Simulation summary

We ran r2SCAN on AlBP₂ (P3m1) and found that its atomic volume is 16.0 Å³/atom. When Nb₆IrSn (Pm-3) is calculated with PBEsol, the lowest ω_opt(Γ) (< 0 if imaginary) is 107.1 cm-1. When Sr2CaAl (P4mm) is calculated with vdW-DF, the lowest ω_opt(Γ) (< 0 if imaginary) is 64.72 cm-1. When Ba2LaSbO6 (Fm-3m) (on the lattice of Ba2YSbO6) is calculated with r²SCAN+D3(BJ), the lowest ω_opt(Γ) (< 0 if imaginary) is -144.3 cm-1, the mean electronic dielectric constant ε∞ is 4.021, the n∞ (orientational average) is 2.005 and the linear birefringence (e-ray index minus o-ray index) is 0.000. We ran DD-r²SCANH on beta-Ga2O3 (C2/m) and found that its calculated energy band gap is 5.19 eV. In experiments on it, the band gap is 4.9 eV (bulk). When Ni₄CuAgAl₆ (C2/m) is calculated with PBEsol, the elastic-constant Debye temperature TD is 456.1 K. We ran HSE06 on Ir2B3 (P63/mmc) and found that its density of states within about 0.2 eV of the Fermi energy is 0.172 states/eV per atom. When PdNi2In (P4/mmm) is calculated with r²SCAN+rVV10, the ΔEf is -0.17 eV atom⁻¹. When Rh₂AgGe (P4/mmm) is calculated with HSE06, the ΔEf is -0.19 eV atom⁻¹. We ran r2SCAN on Cd₂Sn₂SeTe₃ (R3m) and found that its atomic volume is 28.8 Å³/atom. When HgP₂ (Pna2₁) (uniaxial [001] strain of +1.5%, laterally clamped) is calculated with HSE06, the calculated Eg^dir is 2.021 eV. When SrBaTi2N4 (P4mm) is calculated with SevenNet-l3i5 (machine-learned potential), the Hill-averaged shear modulus GH is 42.35 GPa, the polycrystalline Young's modulus (Hill) is 111.6 GPa, the stiffness matrix element C11 is 165.9 GPa, the stiffness matrix element C12 is 131.9 GPa, the stiffness matrix element C13 is 52.60 GPa and the stiffness matrix element C33 is 139.6 GPa. We ran PBEsol on K₂HfNbO₆ (Fm-3m) (remark: doubtful) and found that its electron-phonon interaction constant lambda is 0.135 and its 300 K electron mean free path is 5.985 nm. We ran rVV10 on V₂CSe₂ (R-3m) (in the unit cell of Nb₂CSe₂) and found that its lowest ω_opt(Γ) (< 0 if imaginary) is 90.20 cm-1. We ran HSE06 on CuNb2Sb3 (P-4m2) and found that its lowest ω_opt(Γ) (< 0 if imaginary) is 93.76 cm-1. We ran PET-MAD-S 1.6 (machine-learned potential) on Be₂Zn₃S₄Se (I-4m2) and found that its atomic volume is 18.0 Å³/atom. We ran r²SCAN+D3(BJ) on Sb₂N₄Se₃S (Cm) and found that its ρ is 3.814 g cm⁻³, its mean nearest-neighbour (NN) spacing is 2.053 Å, its unit cell dimension a is 20.15 Å, its unit-cell edge length b is 3.792 Å, its length of lattice vector c is 6.614 Å and its β angle of the conventional unit cell is 101.6 °. When SrHg₂Ge₂ (I4/mmm) (in the unit cell of SrHg₂In₂) is calculated with LAK, the calculated energy band gap is 0.00 eV. We ran PBEsol on FrLuTe₂ (P6₃/mmc) and found that its stiffness matrix element C13 is 19.82 GPa, its stiffness matrix element C33 is 61.86 GPa, its stiffness matrix element C44 is 20.30 GPa, its polycrystalline Poisson's ratio ν (Hill average) is 0.256, its longitudinal wave speed cL in a polycrystal is 2.731 km s⁻¹ and its transverse acoustic velocity vT in polycrystalline form is 1.564 km s⁻¹. We ran HSE06 on HfNb₂Al (P4/mmm) and found that its ΔEf is -0.13 eV atom⁻¹. When RuNi₂Al₃ (P-3m1) is calculated with WC, the density of states within about 0.2 eV of the Fermi energy is 0.518 states/eV per atom. We ran PBEsol on Al₃P₂As (Imm2) (pressure: 3 GPa) and found that its atomic volume is 20.5 Å³/atom. When B2 CoAl (Pm-3m) (+3% biaxial strain in the (111) plane, other dimensions held) is calculated with EAM (force field), the lowest ω_opt(Γ) (< 0 if imaginary) is 236.1 cm-1. When YZnAsO (P4/nmm) is calculated with PBEsol, the ΔEf is -1.87 eV atom⁻¹.